Calculated properties

Compound, System, Theory, Remark, "O 1s binding energy shift without final-state effects, relative to the O average in the defect-free film [eV]", "Initial-state contribution to the O 1s binding energy shift, referenced to the same atom with no defect present [eV]"
InGaZnO4 in the amorphous phase, "O atom (of a hydroxyl; neighbours In at 2.23 Å (which has 5 O), In at 2.31 Å (6 O), In at 2.34 Å (3 O); H at 0.977 Å; 0.98 Å from the defect) at interstitial H (charge -1; as a hydroxyl; nearest metals In at 2.5 Å, In at 2.5 Å, In at 2.6 Å, Zn at 2.9 Å and Ga at 3.1 Å)", r²SCAN, "not checked against measurements; a learned potential made the glass; metals trap two of the electrons, and in HSE06 such forms are almost never as stable as charge +1; includes a lasting rearrangement of the glass; without the cell's charged background, about 0.2 eV higher per unit of positive charge; with the core hole its sign may differ", 1.43, 1.82